Crystal & Space group & System & Functional & Volume [A^3/atom] \\
\hline
RbLi2YCl6 & R-3 & at 4 GPa & SG4 & 24.2 \\